monoclinic Ag₄AlGa₃Te₈ (C2, #5) was studied in DFT-r2SCAN, where its conduction-band effective mass equals 0.09 m_e. tetragonal MnV₄ (I4/m, #87) was studied in r2SCAN+rVV10, where its average volume per atom equals 12 Å^3/atom. rhombohedral C₂Y₃ (R3̄m, #166) (+0.8% (112̄0) biaxial strain) was studied in SevenNet-0 (machine-learned potential), where its average volume per atom equals 21 Å^3/atom. Within WC, SmSnO (P4/nmm) (on the lattice of LuSnO) is found to have a net magnetization of 1.7 μB per atom.